DFT results

4H-SiC in P6_3mc, Bi substituting for C, at the 2b Wyckoff position with 4 Si nearest neighbours, average distance 1.88 Å by r2SCAN with HSE06 band edges (remark: this method missed its lab check) → highest stable charge state 2 e, lowest stable net charge 0.00 e